a-InGaZnO (In:Ga:Zn = 4:2:3), Ga atom (bonded to 5 O; 3.74 Å from the defect) at an O vacancy holding one H (charge -1; as H on metal; the missing O was bonded to 3 In and 1 Zn; nearest metals In at 2.2 Å, In at 2.2 Å, Zn at 2.3 Å, In at 2.3 Å and Ga at 3.2 Å) / DFT-r2SCAN (remark: not checked against measurements; a learned potential made the glass; it may ionize in a larger cell; metals trap two of the electrons, and in HSE06 such forms are almost never as stable as charge +1; without the cell's charged background, about 0.2 eV higher per unit of positive charge; with the core hole its sign may differ) / Ga 1s XPS binding energy shift (initial-state approximation) referenced to the mean of all Ga sites in the defect-free film: -0.07 eV / initial-state gallium 1s core-electron binding energy minus that of the same atom without the defect: 0.13 eV
amorphous InGaZnO4 (cooled at 270 K/ps), Zn atom (bonded to 4 O; 3.68 Å from the defect) at an O vacancy holding one H (charge -1; as H on metal; the missing O was bonded to 2 In and 2 Ga; nearest metals Ga at 2.1 Å, In at 2.4 Å, Ga at 2.4 Å, In at 2.8 Å and In at 3.2 Å) / HSE06 on r2SCAN geometries (remark: such values missed their lab check; a learned potential made the glass; it may ionize in a larger cell; metals trap two of the electrons, and in HSE06 such forms are almost never as stable as charge +1; includes a lasting rearrangement of the glass) / ⁶⁷Zn quadrupolar coupling constant C_Q: 16.6 MHz
O-adsorbed Ru(0001) (θ = 1.3 O/nm², initially adsorbate-free surface), 0.76 nm² surface cell / r2SCAN+rVV10 (remark: this method missed its lab check on level shifts) / electronic work function: 5.16 eV / change in work function from the unmodified surface: 0.08 eV
isolated neutral C–Ga atom pair, state: lowest found, energy reference: free atoms / scalar-relativistic r2SCAN (remark: not checked against measurements) / interatomic potential energy U(r) at r = 0.4 Å: 762.3 eV / interatomic potential energy U(r) at r = 0.45 Å: 542.6 eV / interatomic potential energy U(r) at r = 0.5 Å: 388.5 eV / interatomic potential energy U(r) at r = 0.6 Å: 209.8 eV / interatomic potential energy U(r) at r = 0.7 Å: 121.2 eV / interatomic potential energy U(r) at r = 0.8 Å: 73.62 eV
gas-phase reaction PbCl2 → PbCl + Cl / a collision-limit estimate on ωB97M-V//PBE0-D3(BJ) (remark: not checked against measurements; spin-orbit coupling is treated only roughly) / upper-bound log10 k(p→∞) at 200 °C, with k in s⁻¹: -20.0 / upper-bound log10 k(p→∞) at 300 °C, with k in s⁻¹: -13.8 / upper-bound log10 k(p→∞) at 400 °C, with k in s⁻¹: -9.4
Si(110) surface with its remaining dangling bonds terminated by H, reaction GeH4(g) → GeH3* + H* (dissociative adsorption) at two bonded surface atoms (bare Si and bare Si), 1.25 nm² surface cell / transition-state theory on r2SCAN+rVV10 (remark: this method missed its lab check on barriers) / log k (base 10, s⁻¹) referenced to the adsorbed state, T = 800 °C: 10.2 / log k (base 10, s⁻¹) referenced to the adsorbed state, T = 1000 °C: 10.5
tungsten carbide (WC) (space group P$\bar{6}$m2), (0001) slab, WC-type structure, 17.0 Å slab, with a stepped cut in a cell of 5.82 × 5.82 Å at 60°, on one of the slab's two faces, for the W atom 1.33 Å below the outermost atom / DFT-r2SCAN / Bader charge: 1.08 e / nearest W–C separation: 2.125 Å
a-SiO$_{2}$ (4.1 OH/nm²), reaction [C11H19O2]* + Mo(CO)6 → [C11H19O2]Mo(CO)5* + CO at a full inhibitor layer of 2,2,6,6-tetramethyl-3,5-heptanedione (enol) (bound by Hthd + OH* → C11H19O2* + H2O; 1.4 per nm²), 1.45 nm² supercell / HSE06-D3(BJ)//r2SCAN+rVV10 (remark: not checked against measurements; one patch of a glass that a learned potential made; the reference layer relaxed to a lower form; the slab has a lower form) / reaction energy from the separated reactants to the adsorbed products: 0.89 eV / ΔE$_{r}$ for non-interacting reactants going to non-interacting products: 1.06 eV
bulk AlF3 (space group R-3c), etch reaction AlF3(s) + Hacnac(g) → AlF2(acnac)(g) + HF(g) (acnac = 4-iminopent-2-en-2-olate) / rev-vdW-DF2//r2SCAN+rVV10 (remark: only r2SCAN+rVV10 has a lab check's verdict) / overall reaction energy per removed atom: 1.89 eV
HfSiO4 (space group I41/amd), Y on Hf's site next to interstitial H, charge 0, C1 symmetry / RPBE at r2SCAN's lattice / H-O bond distance at the defect site: 1.002 Å / H...O separation between the hydrogen of the defect and the closest acceptor it points towards: 1.83 Å
GaH(OH)$_{2}$ → GaH(OH) + OH (gas phase) / PBE0-D3(BJ)//ωB97X-D3(BJ) (remark: not checked against measurements) / ΔE$_{diss}$(0 K): 4.31 eV
monoclinic zirconium dioxide, substitutional N impurity at the O site, ground-state configuration in each charge state / DD-r2SCAN (remark: its two charges lie on unlike sites or axes; not checked against measurements) / (−1/+2) transition level above the valence band: 2.18 eV / pressure coefficient of ε(+2/-1) − E$_{V}$: 1 meV/GPa / rate of change with pressure of E$_{C}$ − E$_{T}$ for the (+2/-1) level: 1 meV/GPa